ZrO2:Dy (Pca2₁, 18.8% cation-site substitution, 4.69% of O sites vacant for charge balance), fully relaxed Zr26Dy6O61 supercell, one special quasi-random structure by r2SCAN+rVV10 (remark: not checked against measurements; the polar phase is strongly distorted; a more distorted form of the stress-free polar phase is lower) => a-axis length 5.245 Å, b-axis lattice constant 5.134 Å, cell length c 5.167 Å
amorphous In-Ga-O with In:Ga = 3:1, O atom (bonded to 4 In; 3.07 Å from the defect) at an O vacancy holding one H (charge +1; as H on metal; the missing O was bonded to 3 In; nearest metals In at 2.0 Å, In at 2.1 Å, In at 2.2 Å, In at 3.7 Å and In at 3.7 Å) by DFT (r2SCAN) (remark: such values missed their lab check; a learned potential made the glass) => C_Q(¹⁷O) -2.59 MHz, EFG asymmetry parameter η 0.60
Al3Zr4 [P6/mmm, hexagonal], migration of a lattice Al atom into a neighboring V_Al site, hop length 2.72 Å, hop vector (0.5, 0.5, 0) in units of the lattice vectors a, b, c by DFT (r2SCAN) (remark: not checked against measurements) => migration barrier 1.21 eV
amorphous InGaZnO4 of low density (5.24 g/cm³), In atom (bonded to 5 O; 3.29 Å from the defect) at an O vacancy holding one H (charge -1; as H on metal; the missing O was bonded to 1 In, 1 Ga and 1 Zn; nearest metals Ga at 1.8 Å, Zn at 2.1 Å, In at 2.3 Å, Zn at 2.9 Å and Zn at 3.2 Å) by HSE06 on r2SCAN geometries (remark: such values missed their lab check, which had only other elements; a learned potential made the glass; it may ionize in a larger cell; metals trap two of the electrons, and in HSE06 such forms are almost never as stable as charge +1; the sign means little, as η is near 1) => C_Q (e²qQ/h) of ¹¹⁵In -189 MHz
the reaction SiH2Cl* → SiHCl* + H* on Si-terminated hexagonal MoSi2(10-11) by r2SCAN+rVV10//rev-vdW-DF2 (remark: not checked against measurements; a pose with a barely broken bond is lower) => ΔE of reaction with adsorbates at infinite separation -0.70 eV
zinc-blende InP [F-43m], O on P's site next to a vacancy of In, in its lowest form at each charge by DFT (r2SCAN) => lowest principal elastic dipole moment at charge -1 and EF = Ev (positive sign: defect expands the lattice) -17.8 eV, intermediate principal value of the elastic dipole tensor (positive = expansive) for charge state -1, Fermi level at the VBM -13.9 eV, largest principal elastic dipole component, q = -1, Fermi level referenced to and set at the VBM (positive sign for lattice dilation) -6.5 eV
a-Si3N4 with 4.3 NH2/nm² and 4.3 NH/nm², MoCl5 adsorbed, 1.16 nm² supercell, gas pressure 10 Pa by transition-state theory on r2SCAN+rVV10 (remark: not checked against measurements; includes a surface proton's move; one patch of a glass that a learned potential made; the slab has a lower form) => log10 θeq of the intact molecule at 250 °C, neglecting reactions 0.0
h-BN [P63/mmc], In on B's site by G₀W₀@r2SCAN + r2SCAN+rVV10 relaxation energies (remark: the host's gap may be too narrow; not converged with the cell's size; not checked against measurements) => ε(0/+) − Ev 0.89 eV
dissociation of adsorbed CH3CH into adsorbed CH3C and H on the Al/Sc-terminated Al3Sc(111) surface by rev-vdW-DF2 => TS C···H distance (bond cleavage) 1.71 Å, TS imaginary mode frequency with a frozen slab (absolute value) 1026 cm⁻¹, net QTAIM charge on the adsorbate in the transition state -1.91 e, ZPE correction to the forward barrier -0.17 eV
bare α-quartz SiO2(0001), closed by siloxane bridges, band of the antisymmetric Si-N stretch of N bonded to two C and two Si (mixed with the skeletal bend at Si bonded to N and three O; motion of the slab's own bonds; one mode per cell) at the reacting site after the step Hf(NEtMe)4 → Hf(NEtMe)3* + NEtMe*, simulation cell of 1.4 nm² by r2SCAN+rVV10 (remark: such values missed their lab check in r2SCAN+rVV10; the product may have lower forms; less sure, as it couples to atoms that were held) => harmonic vibrational wavenumber ν̃ 723 cm⁻¹, harmonic frequency with H replaced by D 680 cm⁻¹
SrHfO3 perovskite (1 Y replacing Hf, 1 H interstitial, 8-f.u. cell), stress-free P1 cell, most stable ordering found, pseudocubic frame with a ≤ b ≤ c by DFT (LDA) (remark: the same calculation in r2SCAN+rVV10 missed its lab check) => soft-mode frequency (E ∥ a) 197 cm⁻¹, wavenumber of the soft transverse optical phonon polarised along b 199 cm⁻¹, soft-mode wavenumber along c 252 cm⁻¹, Δε_soft/ε_ion along a 0.16, soft-mode fraction of the ionic dielectric constant along b 0.08, fractional soft-mode contribution to ε_ion along c 0.10
amorphous Al2O3 surface with 7.2 fluorine atoms per square nanometer, etch step *AlF2 + *O + HF(g) + H2O(g) → *AlF2-F + *O-H + H2O(g) (HF splitting its H-F bond over AlF2 and O, with H2O as the proton's relay), Al site with initial bonds d(Al–F) = 1.65 and 1.72 Å, d(Al–O) = 1.79 and 1.82 Å, A_cell = 1.11 nm² by HSE06-D3(BJ)//r2SCAN+rVV10 (remark: not checked against measurements; a better way to the gas may need less; a higher saddle may lie on the way; one patch of a glass that a learned potential made; one site of one small amorphous model; other bonds change too; the barrier may be largely the molecule's release from another site; the saddle covers only a later part of the step; the surface is metastable, as it has a lower form) => overall activation energy (maximum energy rise from any state to any later state, desorption included) 1.56 eV
aqueous conversion of [Cu(C4H2O4)(H2O)3] (square pyramidal, doublet, ligand bound by 2 carboxyl O) to [Cu(C4H2O4)(H2O)2] (square planar, doublet, ligand bound by 2 carboxyl O), balanced by liquid water; ligand, in any protonation state: maleate by LC-ωPBE-D3(BJ)/SMD//B3LYP-D4 with no outer waters (remark: not checked against measurements) => Gibbs energy change under standard-state conditions at 25 °C 2.4 kJ/mol
a free-standing (-111) film of 8 cation layers cut from monoclinic (P21/c) Hf0.5Zr0.5O2, Hf and Zr in alternate planes, in-plane lattice relaxed, with areas as cut, bare by r2SCAN+rVV10 (remark: not checked against measurements) => ⟨M–O⟩ bond length of 2-coordinated O at the higher-vacuum-level termination 1.97 Å, average Bader charge of O bonded to 2 cations at the surface with the higher vacuum level -1.21 e, ⟨M–O⟩ bond length of 3-coordinated O at the higher-vacuum-level termination 2.14 Å, average Bader charge of O bonded to 3 cations at the surface with the higher vacuum level -1.33 e, ⟨M–O⟩ bond length of 4-coordinated O at the higher-vacuum-level termination 2.19 Å, average Bader charge of O bonded to 4 cations at the surface with the higher vacuum level -1.36 e
model native oxide of W: a-WO3, 4.1 OH nm⁻², tricarbonyl(trimethylenemethane)ruthenium adsorbed on a full inhibitor layer of butylphosphonic acid (bound by BuPO3H2 + OH* → PC4H10O3* + H2O; 1.4 per nm²), supercell area of 1.46 nm² by transition-state theory on r2SCAN+rVV10 (remark: not checked against measurements; one patch of a glass that a learned potential made; with estimated vibrations) => activation energy for molecular desorption from the Arrhenius equation at 250 °C 0.63 eV, log10 of the pre-exponential factor for molecular desorption in s⁻¹ at 250 °C 17.6, log10 of the rate constant for non-dissociative desorption in s⁻¹ at 150 °C 10.1, log10 of the rate constant for non-dissociative desorption in s⁻¹ at 250 °C 11.5, log10 of the rate constant for non-dissociative desorption in s⁻¹ at 350 °C 12.5
SiBrCl2 adsorbed on Si-terminated Mo5Si3(110) by rev-vdW-DF2 (remark: this method missed its lab check) => E_form using HCl, SiH4, HBr and H2 gases as references -3.58 eV
0.25 ML O(hcp)/Ru(0001)-(2×2), surface Ru atom (bonded to H and 9 Ru, and to As of the adsorbate; 1.1 Å below the adsorbate-free surface's top heavy atom) beside reacted AsH3 (split into As (on Ru) and 3 × H (on Ru)), 0.99 nm⁻² coverage by RPBE ΔSCF on r2SCAN+rVV10 geometries (remark: its lab check passed, but had no case like this; other products may be lower) => EB(Ru 3d5/2) (EF = 0, calibrated to one experimental line) 279.64 eV, binding energy offset of the ruthenium 3d5/2 photoemission peak from the substrate's own peak -0.36 eV
SiO2 glass with six Si atoms per OH group (represented by Si36O75H6), reaction Si-O + NH3 → Si-NH2 + H-O of one molecule with one Si-O bond, one typical bond, r = 1.61 Å, θ(Si–O–Si) = 134°, nearest neighbors of attacked Si: 4 O, of leaving O: 2 Si by r2SCAN+rVV10 (remark: this method missed its lab check on reaction energies; the glass is a bond-switching model) => reaction energy relative to the gas-phase molecule and the pristine glass (negative = exothermic) 1.03 eV
inward diffusion of N at the ferromagnetic Co(0001) surface, 2.1 N/nm², most stable surface site → most stable subsurface site within the top 2.15 Å by BEEF-vdW on rescaled rev-vdW-DF2 geometries => energy barrier for the entire pathway, neglecting zero-point vibrational energy 1.54 eV
dissociative ionisation of gas-phase Si2Br6 by electron impact, giving SiBr3⁺, neutral SiBr3 and 2 outgoing electrons, parent molecule: hexabromodisilane by ωB97M-V//ωB97X-D3(BJ) (remark: not checked against measurements) => 0 K thermochemical threshold energy 10.72 eV
a-InGaZnO (In:Ga:Zn = 1:1:2) with one O atom replaced by N, at the oxygen site bound to gallium at 1.86 and 1.88 Å and to zinc at 1.99 Å before defect formation by DFT (r2SCAN) (remark: a learned potential made the glass; not checked against measurements, and a related check on crystals missed; one site in one model) => reaction energy Er for occupying the vacant O site from ½N2 (charge state going from 0 to -1, electron chemical potential at the CBM, negative if downhill) 0.05 eV, reaction energy Er for occupying the vacant O site from ½N2 (charge state going from +2 to -1, electron chemical potential at the CBM, negative if downhill) -0.11 eV
molecular O2 at an interstitial site in a-In-Zn-O (In:Zn atomic ratio 5:1), next to a void, where at charge 0 it settles as molecular O2 in the triplet state, one O lacking metal bonds and the other forming a 2.46 Å bond to In by DFT (r2SCAN) (remark: a learned potential made the glass; not checked against measurements, and a related check on crystals missed; one site in one model) => Ec − ε(-/0) 0.29 eV
the reaction CH2CHCH* → CHCHCH* + H* on Ni/Si-terminated NiSi(111) by optB88-vdW//rev-vdW-DF2 (remark: not checked against measurements) => ΔE of reaction with adsorbates at infinite separation -0.37 eV
isolated neutral Ge–La atom pair, lowest unrestricted SCF solution located by scalar-relativistic r2SCAN => net number of unpaired electrons at 0.3 Å 1, net number of unpaired electrons at 0.35 Å 1, net number of unpaired electrons at 0.4 Å 1, net number of unpaired electrons at 0.45 Å 1, net number of unpaired electrons at 0.5 Å 1, net number of unpaired electrons at 0.6 Å 7
C at the Σ3 (110) twist grain boundary in bcc Mo, 1.19 solute atoms per nm² by RPBE (remark: the same calculation in r2SCAN missed its lab check) => minimum segregation energy over all sites, relative to the most stable bulk Mo site (negative if bound) -1.17 eV
clean W(110) vs. amorphous SiO2 with 4.1 OH/nm², initial uptake of dichlorobis(cyclopentadienyl)hafnium after the inhibitor aniline (100 Pa; a full layer wherever it stays), precursor pressure of 10 Pa by transition-state theory on r2SCAN+rVV10 (no better than guessing on published processes) (remark: this method missed its lab check on sticking probabilities; first steps on ideal surfaces, not a film's selectivity; one patch of a glass that a learned potential made; the limits are for a further step that takes 1 s or no time; the reference surface relaxed to a lower form; the slab has a lower form; this approach missed its lab check on selectivity; uptake on SiO2 may be too low; uptake on W(110) may be too high) => lower limit of the common logarithm of the W(110)-to-SiO2 uptake-rate ratio at 150 °C 0.0, upper end of the range of log10(rate on W(110) / rate on SiO2) for uptake at 150 °C 2.0
gaseous Zr(NH2)3, name: triamidozirconium by ωB97X-D3(BJ) => distance from central Zr to ligand N 2.047 Å, θ_N-Zr-N 120 °
Mo(OH)* dissociation to Mo* + OH* over Si-terminated Mo3Si(110) by optB88-vdW//rev-vdW-DF2 (remark: the same calculation in rev-vdW-DF2 missed its lab check) => forward activation barrier from the adsorbed reactant 0.70 eV
H2SO4-assisted hydrolysis of the Si–O bond in the SiO2 cluster model SiF3-OSi(OH)3 in aqueous solution, 3 more waters included explicitly, 1 mol dm⁻³ etchant with its components already associated, proceeds associatively by r2SCAN-D4/SMD//B3LYP-D4 (remark: this method missed its lab check) => G(reactant complex) − G(separated reactants) at 25 °C 9.5 kJ/mol, G(first intermediate, adduct) − G(separated reactants) at 25 °C 21.6 kJ/mol, ΔG‡ of TS2 (2 H transfers) measured from the separated reactants at 25 °C 44.7 kJ/mol, ΔG(IM2) relative to isolated reactants (adduct, T = 25 °C) 26.0 kJ/mol, relative Gibbs energy of the third transition state (hydrogen transfer, 25 °C, separated reactants = 0) 32.1 kJ/mol, ΔG(separated reactants → adduct IM3) at 25 °C 27.2 kJ/mol
molybdenite (MoS2) [P63/mmc, hexagonal], point defect Se(S), using elemental reference phases for the atomic chemical potentials by r2SCAN+rVV10 with HSE06 band edges (remark: not checked against measurements) => formation energy (EF = Eg/2) 0.37 eV, favoured charge state with the Fermi energy at the middle of the band gap 0.00 e
gaseous SiMe(NCO), name: (isocyanato)(methyl)silicon by binary-encounter-Bethe (BEB) theory on Hartree-Fock orbitals with an ωB97M-V threshold (remark: not checked against measurements) => total EI cross section (70 eV) 10.1 Å², total EI cross section (100 eV) 9.91 Å², total EI cross section (200 eV) 7.94 Å², total EI cross section (500 eV) 4.70 Å², total EI cross section (1000 eV) 2.86 Å²
gaseous Bi(SiH3)2, name: bis(silyl)bismuth by binary-encounter-Bethe (BEB) theory on Hartree-Fock orbitals with an ωB97M-V threshold (remark: not checked against measurements) => σ_max (total electron-impact ionization) 14.4 Å², electron energy at the ionization cross section maximum 53 eV